Computed values

Compound	Space group	Case	Functional	Vertical distance of chlorine above the slab's uppermost atom [Å]	Smallest Cl adatom–Nb nearest-neighbour separation [Å]
NbAs	I4_1md, no. 109	suspended (100)-oriented film, 0.69 nm in thickness,, 4-atomic-layer slab, ordered Cl adsorption on the top side at a coverage of 2.4 × 10¹⁴ atoms/cm²	r2SCAN	1.43	2.57